Simulation summary

We ran r2SCAN on O at an interstitial site in Mo2C in Pbcn, No. 60 (in 1 bar H2O + 1 bar H2, provided no compound precipitates) (remark: not checked against measurements; the lowest interstitial has a host atom off its site, which may take a high barrier to reach; in the undisturbed crystal it would dissolve less, bind to vacancies more strongly and perhaps move faster) and found that its common logarithm of the equilibrium O-to-host atom ratio in solid solution at 100 °C is -27.5, its common logarithm of the equilibrium O-to-host atom ratio in solid solution at 400 °C is -16.3 and its common logarithm of the equilibrium O-to-host atom ratio in solid solution at 800 °C is -10.9.

When O at an interstitial site in Ta2C in P-3m1, No. 164 (1 bar O2 atmosphere, in the absence of compound formation) is calculated with r2SCAN (remark: not checked against measurements; beyond the dilute limit, so only a formal value), the common logarithm of the equilibrium O-to-host atom ratio in solid solution at 100 °C is 25.1, the common logarithm of the equilibrium O-to-host atom ratio in solid solution at 400 °C is 11.7 and the common logarithm of the equilibrium O-to-host atom ratio in solid solution at 800 °C is 5.5.